First-principles data

Within DFT (r2SCAN), cleavage along the (10-11) plane of hexagonal Re [P6$_{3}$/mmc, No. 194] (cut between atomic planes 1.75 Å apart, reconstructed in a cell of 5.24 × 5.51 Å at 105°) (remark: not checked against measurements; in r2SCAN the structure is unstable, or nearly so, even before it's strained) is found to have a relaxed work of separation W$_{sep}$ for the lowest-energy structure found with r2SCAN (both surfaces combined) of 7.02 J/m^2.
Within r2SCAN+rVV10 on r2SCAN geometries, cleavage along the (100) plane of cubic AlN (aluminum nitride) [F-43m, No. 216] (stepped cut, 6.18 × 6.18 Å cell) (remark: not checked against measurements; may depend on the slab's thickness) is found to have a relaxed work of separation W$_{sep}$ for the lowest-energy structure found with r2SCAN (both surfaces combined) of 8.40 J/m^2.
Cleavage along the (10-10) plane of trigonal SnS$_{2}$ (tin sulfide) [P-3m1, No. 164] (1T, cut between planes spaced 1.06 Å apart, S on both fracture faces) was studied in rev-vdW-DF2 on rescaled r2SCAN+rVV10 geometries (remark: not checked against measurements), where its relaxed work of separation W$_{sep}$ in the 1×1 surface cell (both surfaces combined) equals 1.045 J/m^2, its unrelaxed work of separation (both surfaces combined) equals 1.532 J/m^2 and its peak traction for rigid separation, estimated at the r2SCAN+rVV10 peak opening equals 10.7 GPa.
Within HSE06 on r2SCAN geometries, cleavage along the (100) plane of cubic Ge [Fd-3m, No. 227] (fracture between adjacent planes of atoms initially 1.42 Å apart) (remark: not checked against measurements) is found to have a relaxed work of separation W$_{sep}$ in the 1×1 surface cell (both surfaces combined) of 3.22 J/m^2.
Cleavage along the (100) plane of cubic ZnTe (zinc telluride) [F-43m, No. 216] (split across an interplanar gap of 1.53 Å, exposing zinc on one face and tellurium on the opposite face) was studied in r2SCAN+rVV10 on r2SCAN geometries (remark: not checked against measurements; the clean faces are a reconstruction, which may need heat to form; may depend on the slab's thickness), where its relaxed work of separation W$_{sep}$ in the 1×1 surface cell (both surfaces combined) equals 2.65 J/m^2.
Cleavage along the (111) plane of cubic GaAs (gallium arsenide) [F-43m, No. 216] (split across an interplanar gap of 2.46 Å, exposing gallium on one face and arsenic on the opposite face) was studied in DFT (r2SCAN) (remark: not checked against measurements; may depend on the slab's thickness), where its relaxed work of separation W$_{sep}$ in the 1×1 surface cell (both surfaces combined) equals 2.67 J/m^2, its unrelaxed work of separation (both surfaces combined) equals 2.70 J/m^2 and its unrelaxed work of separation per bond broken equals 2.35 eV.
Within r2SCAN+rVV10 on r2SCAN geometries, cleavage on the (0001) plane of InGaZnO4 [R3m] (cation-ordered R3m structure, cut between atomic planes 1.96 Å apart, with O outermost on one side and Ga and O on the other) (remark: not checked against measurements; a lower structure may be missing; may depend on the slab's thickness) is found to have a relaxed work of separation W$_{sep}$ in the 1×1 surface cell (both surfaces combined) of 3.80 J/m^2.
Cleavage along the (001) plane of tetragonal O2 Si1 [P4$_{2}$/mnm, No. 136] (rutile structure, cleaved between atomic layers 1.33 Å apart, both surfaces terminated by Si and O) was studied in DFT (r2SCAN) (remark: not checked against measurements; may depend on the slab's thickness), where its relaxed work of separation W$_{sep}$ in the 1×1 surface cell (both surfaces combined) equals 5.83 J/m^2.
Within RPBE on rescaled r2SCAN geometries, cleavage through a sheet of Re on Rh sites in the (111) plane of Rh [Fm-3m] (4.0 Re per nm² or 1 per 4 primitive cells of the plane, neutral cell, cut between atomic planes 2.19 Å apart) (remark: not checked against measurements; may be of another magnetic state) is found to have a Griffith work of fracture after relaxation (both fracture surfaces together) of 4.00 J/m^2.
Cleavage along the (111) plane of cubic Cu-Zn compound CuZn [Pm-3m, No. 221] (stepped cut, 4.13 × 7.15 Å cell) was studied in RPBE on rescaled r2SCAN geometries (remark: not checked against measurements; may depend on the slab's thickness), where its relaxed work of separation W$_{sep}$ for the lowest-energy structure found with r2SCAN (both surfaces combined) equals 2.13 J/m^2.
Within PBEsol on rescaled r2SCAN geometries, cleavage fracture on a (111) plane decorated with P_Ir substitutional defects in cubic Ir [Fm-3m, No. 225] (Γ_P = 3.91 nm⁻² (1 per 4 primitive 2D cells), cell charge q = 0, cleaved between atomic planes spaced by 2.22 Å) (remark: not checked against measurements) is found to have a Griffith work of fracture after relaxation (both fracture surfaces together) of 4.48 J/m^2.
Within PBEsol on rescaled r2SCAN geometries, cleavage along the (111) plane of cubic Ni$_{3}$Si (nickel silicide) [Pm-3m, No. 221] (L1₂ structure, cleaved between planes 2.00 Å apart, both faces terminated by mixed Ni–Si layers) (remark: not checked against measurements; may be of another magnetic state) is found to have a relaxed work of separation W$_{sep}$ in the 1×1 surface cell (both surfaces combined) of 4.57 J/m^2, an unrelaxed work of separation (both surfaces combined) of 4.59 J/m^2 and a σ$_{max}$ of the rigid traction–separation curve (estimated at the r²SCAN peak position) of 34.1 GPa.